Simulation summary

Q: What does r2SCAN+rVV10 give for O2 on an otherwise clean Ir(111) surface (not dissociated, surface concentration 0.98E14 cm-2)?
A: The Bader charge on the adsorbate (net, positive for electron loss) is -0.70 e, the adsorbate-induced work function change is 0.20 eV and the absolute Hirshfeld spin moment of the adsorbate is 0.00 μB.

Task: estimate the r2SCAN+rVV10 result for H* on clean α-Al2O3(0001) (θ = 0.73 nm⁻²).
Answer: Bader charge on the adsorbate (net, positive for electron loss) 0.62 e, vacuum level shift upon adsorption 0.44 eV and absolute Hirshfeld spin moment of the adsorbate 0.02 μB

Q: What does r2SCAN+rVV10 give for CO/a-Si3N4 (4.3 NH2 nm⁻², 4.3 NH nm⁻²) (not dissociated, surface concentration 0.86E14 cm-2) (remark: one small patch, and a learned potential made the glass; the surface is metastable, as it has a lower form; at best metastable, as a reacted form is lower in r2SCAN+rVV10)?
A: The Bader charge on the adsorbate (net, positive for electron loss) is -0.03 e and the vacuum level shift upon adsorption is 0.09 eV.

Q: What does rev-vdW-DF2 give for SiHI adsorbed on the (111) facet of CoSi2 with Si as the terminating layer?
A: The Bader charge on the adsorbate (net) is 0.09 e, the ΔΦ (after minus before adsorption) at one adsorbate per 1.12 nm² is -0.11 eV and the highest harmonic vibrational frequency of the adsorbate is 2118 cm-1.

Q: What does rev-vdW-DF2 give for cyclo[C(CHC)CHCHCHCH] adsorbed on Rh(111)?
A: The Bader charge on the adsorbate (net) is -0.46 e, the ΔΦ (after minus before adsorption) at one adsorbate per 1.01 nm² is -0.93 eV and the highest harmonic vibrational frequency of the adsorbate is 3107 cm-1.

Q: What does r2SCAN+rVV10 give for dimethylaluminium chloride adsorbed on Si(100)-(2×1) terminated by one H on each dimer atom (not dissociated, surface concentration 0.85E14 cm-2)?
A: The Bader charge on the adsorbate (net, positive for electron loss) is 0.00 e and the vacuum level shift upon adsorption is 0.12 eV.

Task: estimate the rev-vdW-DF2 result for NH3 adsorbed on Mo(110) precovered with 4.5 N(CH3)2 per nm² (1.12 nm² cell) (remark: the layer rearranges into a higher form than its reference, and a lower one may exist).
Answer: Bader charge on the adsorbate (net) 0.03 e, change in work function due to adsorption -0.26 eV and highest harmonic vibrational frequency of the adsorbate 3419 cm-1

Q: What does r2SCAN+rVV10 give for SiMe2(OMe)2 adsorbed on α-cristobalite SiO2(101) with 4.9 single silanols per nm² (not dissociated, surface concentration 0.61E14 cm-2)?
A: The Bader charge on the adsorbate (net, positive for electron loss) is 0.06 e and the vacuum level shift upon adsorption is -0.59 eV.

Task: estimate the rev-vdW-DF2 result for Cu(acac) adsorbed on Cu(111) (acac: acetylacetonate).
Answer: Bader charge on the adsorbate (net) -0.20 e, ΔΦ (after minus before adsorption) at one adsorbate per 0.9 nm² -0.85 eV and highest harmonic vibrational frequency of the adsorbate 3106 cm-1

Q: What does rev-vdW-DF2 give for NbH2Cp adsorbed on Si-terminated NbSi2(10-12) (remark: the surface itself rearranges)?
A: The Bader charge on the adsorbate (net) is -0.04 e, the ΔΦ (after minus before adsorption) at one adsorbate per 1.53 nm² is -0.62 eV and the highest harmonic vibrational frequency of the adsorbate is 3159 cm-1.

Q: What does rev-vdW-DF2 give for AlClF adsorbed on Al/Ir-terminated IrAl(110)?
A: The Bader charge on the adsorbate (net) is 0.42 e, the ΔΦ (after minus before adsorption) at one adsorbate per 1.02 nm² is 0.46 eV and the highest harmonic vibrational frequency of the adsorbate is 571 cm-1.

Q: What does r2SCAN+rVV10 give for H2 adsorbed on a free monolayer of WSe2 (coverage 0.66 per nm², intact)?
A: The Bader charge on the adsorbate (net, positive for electron loss) is -0.01 e and the vacuum level shift upon adsorption is -0.01 eV.